r2SCAN+rVV10 run on α-cristobalite SiO₂(101) with a single-silanol density of 4.9 nm⁻², band of the Ge-O stretch of O bonded to Ge and Hf (mixed with the Hf-O stretch of O bonded to Ge and Hf; one mode per cell) at the reacting site after the step Ge-O-H* + HfCl4 → Ge-O-HfCl3* + HCl (earlier: GeCl4 binds at O-H and loses Cl as HCl, then H2O replaces the grafted group's Cl with OH, releasing HCl (three times)), cell covering 1.6 square nanometres (remark: the product may have lower forms) finished: avg. bond length (stretching bonds) = 1.746 Å, Cartesian spring constant between the bonded atoms along the internuclear axis = 21.6 eV/Å², relative weight of the specified vibration in the band = 48 %